Computed values

[transition-state theory on rev-vdW-DF2//r2SCAN+rVV10] bare TiN(100), reaction [C3H5O]* + Ru(tmm)(CO)3 → [C3H5O]Ru(tmm)(CO)2* + CO (Ru(tmm)(CO)3 = tricarbonyl(trimethylenemethane)ruthenium) at a full inhibitor layer of acetone (bound by acetone → C3H5O* + ½ H2; 3.4 per nm²), less one molecule per cell,, 1.78 nm² cell, gas at 10 Pa (remark: not checked against measurements; with estimated vibrations): log10 of the net rate per site in s⁻¹ at 150 °C, ignoring competing reactions = -11.8, log10 of the net rate per site in s⁻¹ at 250 °C, ignoring competing reactions = -10.1, log10 of the net rate per site in s⁻¹ at 350 °C, ignoring competing reactions = -8.9
[HSE06-D3(BJ)//r2SCAN+rVV10] amorphous HfO2 surface with an OH density of 6.7 nm⁻², reaction [C3H7O]* + Hf(NMe2)4 → NMe2* + [C3H7O]Hf(NMe2)3 (Hf(NMe2)4 = tetrakis(dimethylamido)hafnium) at a full inhibitor layer of isopropanol (bound by iPrOH + OH* → C3H7O* + H2O; 5.0 per nm²), less one molecule per cell,, 1.19 nm² supercell (remark: not checked against measurements; an unconfirmed saddle; one patch of a glass that a learned potential made): ΔE_TS (vs. separated reactants) = 2.31 eV, surface reaction barrier starting from the adsorbed state = 3.06 eV